First-principles data

r2SCAN+U gives ZnInTiF6 (space group #15) a Ti local moment of 0.73 μB.
r²SCAN gives ThPaSbN2 (space group #107) a Sb quadrupolar coupling magnitude of 39.5 MHz, a highest ν_NQR(Sb) of 11.9 MHz, a main component V_zz of the EFG tensor at N of 0.73 ×10²¹ V/m², an asymmetry parameter of the electric field gradient at N of 0.36, a N quadrupolar coupling magnitude of 0.358 MHz and a highest ν_NQR(N) of 0.301 MHz.
r2SCAN+rVV10 predicts that SrCI (space group #12) has a hull distance of 59 meV atom⁻¹, a cohesive energy (E_coh) of 4.72 eV per atom, a density of 3.98 g/cm³ and an E_form (SOC) of -1.008 eV per atom.
r²SCAN gives LaMn2Ge2 (space group #139) (remark: metallic, and in good metals electrons carry most of the heat) a PBEsol Wiedemann-Franz electronic thermal conductivity κ_el at 300 K of 3.7 W/m·K, a Pugh's ductility index (B/G) of 1.41, a longitudinal speed of sound of 4.82 km/s, a transverse speed of sound of 2.91 km/s, an average acoustic velocity of 3.22 km/s, a Debye temperature of 354 K and a minimum lattice thermal conductivity of 0.81 W/m·K.
r²SCAN gives Ti4Nb4Mo (space group #139) a real part of the relative permittivity at 633 nm of -5.1 and an imaginary part of the dielectric function at 633 nm of 19.
r²SCAN gives Ba3Ag2In4 (space group #12) a R(450 nm) of 49 %, a R(550 nm) of 52 %, a R(633 nm) of 54 % and a R(650 nm) of 55 %.
r²SCAN gives YMg2In (space group #216) a computed bandgap of 0.00 eV.
r2SCAN+rVV10 gives La3Y2Bi3 (space group #193) a C11 of 101 GPa, a C12 of 45.3 GPa, a C13 of 19.5 GPa, a C33 of 111 GPa and a C44 of 23.0 GPa.